First-principles data

We ran r2SCAN+rVV10 on a parallel bilayer of MoSe2 sliding from AbA BcB to AbA CaC stacking (at -2% biaxial strain, sites lettered from the bottom, anions in capitals) (remark: not checked against measurements) and found that its γDW (shear, Frenkel-Kontorova) is 0.889 eV/nm, its tensile domain wall energy (Frenkel-Kontorova model) is 1.424 eV/nm and its tensile DW width (FK model) is 7.10 nm.
When 2L H-MoTe2 (parallel, AbA BcB → AbA CaC sliding) (at +4% biaxial strain, sites lettered from the bottom, anions in capitals) is calculated with rev-vdW-DF2 (remark: not checked against measurements; sensitive to the choice of valence shells), the γDW (shear, Frenkel-Kontorova) is 0.861 eV/nm, the tensile domain wall energy (Frenkel-Kontorova model) is 1.403 eV/nm and the tensile DW width (FK model) is 4.37 nm.